Simulation summary

With rev-vdW-DF2, we obtain for CHCHCCHCCH* dissociation to CHCHCCHCC* + H* at the (100) surface of iridium a C-H distance in the transition state (breaking bond) of 1.48 Å, a magnitude of the transition state's imaginary frequency (rigid slab) of 876 cm-1, a net Bader charge on the adsorbate in the transition state of -0.85 e and a zero-point correction to the forward barrier of -0.14 eV.